Calculated properties

HfPt₄Se₉Te (P3m1, No. 156), +2.4% biaxial strain in the (0001) plane, other dimensions held by rVV10 => calculated bandgap 0.0 eV
Zr₃Sn (Pm3̄m, No. 221) by rSCAN => calculated bandgap 0.0 eV [experimental value: Zr3Sn (A15, Pm-3n): band gap = 0 eV (a metal, no gap)]